DFT results

CH3COCHCOCH3 adsorbate layer on the ruthenium (10-15) surface, 1.35 nm² cell, acac: acetylacetonate by rev-vdW-DF2 (remark: not checked against measurements; lies above a mixture of thinner and denser layers in rev-vdW-DF2) → integral formation energy per adsorbate at 3.7 nm⁻² coverage, vs. CH4(g), H2O(g) and H2(g) 3.96 eV